DFT results

Formula	Symmetry	Case	Functional	Remark	Work function [eV]
Pd2Si	P-62m, No. 189	freestanding [0001]-oriented nanowire, 0.56 nm in diameter,, 6 atoms per repeat, as Pd4Si2	PBEsol on rescaled r²SCAN geometries	this method missed its lab check on elements' work functions; partly reconstructed from the ideal cut	4.09